Within PBEsol, cubic NbKO3 (ε = +1% along [001], all other strain components zero) (remark: doubtful: two programs disagree under PBEsol) is found to have a k at 193 nm of 0.584. Within PBEsol, RbAgC2 in P42/mmc is found to have a k at 193 nm of 0.614, a mean high-frequency relative permittivity of 3.416, a n_avg (long-wavelength limit, mean over directions) of 1.848 and a birefringence Δn (ne − no) of -0.212. Hf2ZrSiO8 in P-42m was studied in PBEsol (remark: doubtful: two programs disagree under PBEsol), where its k at 193 nm equals 0.962. WLi8Se3O16 in P2 was studied in PBEsol, where its k at 193 nm equals 0.469. Al4InAs4Sb in I-4m2 (at 8 gigapascals) was studied in PBEsol (remark: doubtful), where its k at 193 nm equals 2.683. Within HSE06, Rb2TeO2F4 in I4/m (-2.25% uniaxial strain along [100]) (remark: doubtful: two programs disagree under PBEsol) is found to have a k at 193 nm of 0.089. Within PBEsol, Li2TlCl5 in I4mm is found to have a k at 193 nm of 0.154. Within PBEsol, Mg2Zn2SeTe3 in P-4m2 is found to have a k at 193 nm of 2.296. Within PBEsol, CdZnMg2O4 in C2/m is found to have a k at 193 nm of 0.709. Within PBEsol, ScKFr2Cl6 in Fm-3m is found to have a k at 193 nm of 0.383, a n_avg (long-wavelength limit, mean over directions) of 1.708 and a birefringence Δn (ne − no) of 0.000. RhCoCuF6 in P312 was studied in r2SCAN (remark: doubtful: two programs disagree under PBEsol), where its k at 193 nm equals 0.393. Within PBEsol, CuSiAsS in R3m is found to have a k at 193 nm of 2.271.